* β-Si3N4(0001) (NH2: 6.0 nm⁻², NH: 6.0 nm⁻²), band of the Si-N stretch of NH2 bonded to Si (mixed with the motion of the slab's own bonds; one mode per cell) at the reacting site before the step N-H* + SiMe3Cl → N-SiMe2Cl* + CH4, 1.5 nm² cell: HSE06-D3(BJ) mean length of the stretching bonds 1.724 Å
* Rh in #225, Mo diffusion by exchange with a vacancy, on Rh's site, paired with a vacancy of Rh: optB86b-vdW on r2SCAN geometries (remark: not checked against measurements; a lower, disordered structure isn't counted) migration barrier (in all three dimensions) 2.00 eV, top of the highest hop in which the guest moves (above the lowest guest-vacancy pair) 2.00 eV, solute-vacancy binding energy (positive if they attract) -0.05 eV
* CH3C(CH)O* dissociation to CH3C(C)O* + H* at the (321) surface of molybdenum: rev-vdW-DF2 C-H distance in the transition state (breaking bond) 1.41 Å, magnitude of the transition state's imaginary frequency (rigid slab) 624 cm-1, net Bader charge on the adsorbate in the transition state -1.51 e, zero-point correction to the forward barrier -0.16 eV
* the gas-phase ion-pair formation e⁻ + SnH3(CF3) → SnH3⁺ + CF3⁻ + e⁻: r2SCAN-D4//ωB97X-D3(BJ) (remark: not checked against measurements) thermochemical threshold energy at 0 K 8.83 eV
* wurtzite CdS in P63mc, Zr on Cd's site: r2SCAN+rVV10 with HSE06 band edges + a polaron self-interaction correction (remark: such peaks were too low in GaN) emission peak if radiative (hole capture at charge +1) 1.40 eV
* otherwise H-terminated Si(001)-2×1 with +1.5% in-plane strain, reaction Cl* + H* → HCl(g) (recombinative desorption) at neighbouring atoms of two dimers in one row (Si-Cl and Si-H), 2.44 nm² cell: HSE06-D3(BJ)//r2SCAN+rVV10 (remark: r2SCAN+rVV10 missed its lab check on barriers; a lower path may exist) activation barrier 2.95 eV, reverse barrier (from the adsorbed products) 0.09 eV, overall barrier (largest rise from any state to a later one, desorption included) 3.12 eV
* gas-phase reaction ZnMe(NEt2) → ZnMe + NEt2: a collision-limit estimate on PBE0-D3(BJ) (remark: not checked against measurements) log10 of an upper bound on the high-pressure rate constant in s⁻¹ (200 °C) -12.5, log10 of an upper bound on the high-pressure rate constant in s⁻¹ (300 °C) -7.1, log10 of an upper bound on the high-pressure rate constant in s⁻¹ (400 °C) -3.3
* bare Pt(111) slab, O atom (in C5MoO5; bonded to C; O-C 1.14 Å; one of 2 alike) of the adsorbed product of the step Mo(CO)6 → Mo(CO)5* + CO*, coverage 0.94 per nm²: r2SCAN ΔSCF on r2SCAN+rVV10 geometries (remark: not checked against measurements; the program warned about the relaxation's electronic state; the product may have lower forms) core-level O 1s binding-energy shift (relative to O bonded to C in gaseous hexacarbonylmolybdenum, after adding the adsorbate-free surface's work function) -1.97 eV, initial-state part of the O 1s shift (relative to O bonded to C in gaseous hexacarbonylmolybdenum, after adding the adsorbate-free surface's work function) 0.32 eV, final-state (screening) part of the O 1s shift (relative to O bonded to C in gaseous hexacarbonylmolybdenum, after adding the adsorbate-free surface's work function) -2.29 eV